| Compound | Symmetry | Case | Functional | Result |
|---|---|---|---|---|
| LaY5O9 | Cm | -0.8% biaxial strain in the (001) plane | GGA-PBE | strain energy 1.599 meV atom⁻¹; mean in-plane stress (negative in compression) -2.097 GPa |
| tetragonal BaTiO3 | - | +2.4% biaxial strain parallel to (110), zero out-of-plane strain | r²SCAN | strain energy 13.61 meV atom⁻¹; mean in-plane stress (negative in compression) 6.580 GPa |
| CdTe | - | ε_biax = -1% in the (111) plane | r²SCAN | strain energy 1.854 meV atom⁻¹; mean in-plane stress (negative in compression) -0.733 GPa |
| In2Ga3YN6 | No. 156 | ε_biax = +0.75% in the (0001) plane | PET-MAD-S 1.6+D3(BJ) (machine-learned potential) | strain energy 1.296 meV atom⁻¹; mean in-plane stress (negative in compression) 1.985 GPa |
| Y2Sc4InN7 | No. 107 | strained +2.25% in shear between [100] and [001] | MACE-MPA-0+D3(BJ) (machine-learned potential) | strain energy 2.746 meV atom⁻¹; σ_shear 3.127 GPa |
| CrI2 | No. 4 | ε_biax = +1.5% in the (010) plane | PET-OMat-S+D3(BJ) (machine-learned potential) | strain energy 2.484 meV atom⁻¹; mean in-plane stress (negative in compression) 0.827 GPa |
| GeSi2N4 | No. 9 | -1.6% uniaxial strain parallel to [010] | GGA-PBE | strain energy 2.910 meV atom⁻¹; uniaxial stress (tension positive) -5.467 GPa |
| CdSn4S5 | No. 139 | ε_biax = -0.75% in the (001) plane | vdW-DF-C09 | strain energy 1.277 meV atom⁻¹; mean in-plane stress (negative in compression) -1.208 GPa |